V3O5 in P2/c
functional: r2SCAN+U
density: 4.69 g/cm³
energy above competing phases: -10 meV/atom
observed: density 4.73 g/cm³

Ga2Si2O7 in P21/c
functional: DFT (r2SCAN)
density: 4.234 g/cm³
energy above competing phases: 32 meV/atom
cohesive energy: 5.70 eV/atom

mercury bismuth antimonide (HgBiSb) in C2/m
functional: r2SCAN+rVV10
density: 9.72 g/cm³
energy above competing phases: 61 meV/atom
cohesive energy: 1.98 eV/atom
states at Fermi level: 0.22 per eV per atom

yttrium antimonide (YSb3) in P63/mmc, nonmagnetic calculation
functional: DFT (r2SCAN)
density: 6.93 g/cm³
cohesive energy: 3.36 eV/atom
states at Fermi level: 0.516 per eV per atom

Ca(OH)2-II
functional: r2SCAN+rVV10
density: 2.65 g/cm³
energy above competing phases: 11 meV/atom
cohesive energy: 4.56 eV/atom
observed: Ca(OH)2 (P-3m1): cohesive energy 2097.9 kJ/mol, or 4.3487 eV per atom (298 K, enthalpy of atomisation at 298.15 K); Ca(OH)2 (phase not stated): density 2.24 g/cm³ (hexagonal)

SmAgF4 in P-6
functional: DFT (r2SCAN)
density: 6.87 g/cm³
energy above competing phases: -2 meV/atom

Sc-Ti-Ga compound ScTi2Ga4 in I4/mmm, nonmagnetic calculation
functional: DFT (r2SCAN)
density: 5.95 g/cm³
cohesive energy: 4.11 eV/atom
states at Fermi level: 0.642 per eV per atom

platinum tin silicide (PtSnSi) in R-3m
functional: DFT (PBEsol)
density: 9.68 g/cm³
energy above competing phases: 26 meV/atom
states at Fermi level: 0.37 per eV per atom

yttrium molybdenum oxide (Y5Mo2O12) in C2/m
functional: DFT (r2SCAN)
density: 5.50 g/cm³
energy above competing phases: -34 meV/atom
cohesive energy: 6.82 eV/atom

TiTa5C6 in C2/m
functional: DFT (r2SCAN)
density: 12.94 g/cm³
energy above competing phases: 0 meV/atom
cohesive energy: 8.29 eV/atom
states at Fermi level: 0.31 per eV per atom

copper tantalum oxide (CuTaO3) in C2/m
functional: DFT (r2SCAN)
density: 7.08 g/cm³
energy above competing phases: 42 meV/atom
cohesive energy: 6.32 eV/atom

Ba4Fe4O11 in P1
functional: r2SCAN+U
density: 5.95 g/cm³
energy above competing phases: 14 meV/atom

Y3GaO in Cmcm
functional: DFT (r2SCAN)
density: 5.55 g/cm³
energy above competing phases: 36 meV/atom
cohesive energy: 5.19 eV/atom
states at Fermi level: 0.51 per eV per atom

vanadium manganese boride (VMnB3) in Cmcm
functional: DFT (r2SCAN)
density: 5.72 g/cm³
energy above competing phases: -2 meV/atom
cohesive energy: 5.95 eV/atom
states at Fermi level: 0.33 per eV per atom

Sr2GeO4 in P-3m1
functional: DFT (r2SCAN)
density: 4.31 g/cm³
energy above competing phases: 126 meV/atom
cohesive energy: 5.31 eV/atom

niobium germanide (Nb5Ge4) in Pnma
functional: DFT (r2SCAN)
density: 8.32 g/cm³
energy above competing phases: 49 meV/atom
cohesive energy: 5.75 eV/atom
states at Fermi level: 0.57 per eV per atom

Er-Cu-In compound ErCuIn in P-62m
functional: DFT (r2SCAN)
density: 9.42 g/cm³
energy above competing phases: -40 meV/atom
states at Fermi level: 0.35 per eV per atom

Sb4SiS8 in F-43m
functional: r2SCAN+rVV10
density: 3.88 g/cm³
energy above competing phases: 54 meV/atom
cohesive energy: 3.49 eV/atom

chromium sulfide (CrS) in P63/mmc
functional: DFT (r2SCAN)
density: 4.37 g/cm³
energy above competing phases: 27 meV/atom
cohesive energy: 4.09 eV/atom
states at Fermi level: 0.40 per eV per atom
observed: density 4.85 g/cm³ (hexagonal); CrS (phase not stated): cohesive energy 824 kJ/mol (heats of formation)

α′-FeCo
functional: DFT (PBEsol)
density: 8.67 g/cm³
energy above competing phases: 0 meV/atom
states at Fermi level: 0.77 per eV per atom
observed: density 8.2 g/cm³ (wairauite)

magnesium gallium telluride (MgGa2Te4) in I-4
functional: r2SCAN+rVV10
density: 5.01 g/cm³
energy above competing phases: -5 meV/atom
cohesive energy: 3.13 eV/atom

Mn-Sn compound MnSn4 in I4/mmm
functional: r2SCAN+rVV10
density: 7.03 g/cm³
energy above competing phases: 42 meV/atom
cohesive energy: 3.45 eV/atom
states at Fermi level: 0.38 per eV per atom

lithium barium nitride (LiBaN) in P42/mmc
functional: DFT (r2SCAN)
density: 4.25 g/cm³
energy above competing phases: 55 meV/atom
cohesive energy: 3.29 eV/atom

vanadium carbide (V2C) in P-3m1
functional: DFT (r2SCAN)
density: 5.86 g/cm³
energy above competing phases: 12 meV/atom
cohesive energy: 6.21 eV/atom
states at Fermi level: 0.35 per eV per atom
observed: density 5.75 g/cm³ (Mo2C type, x-ray)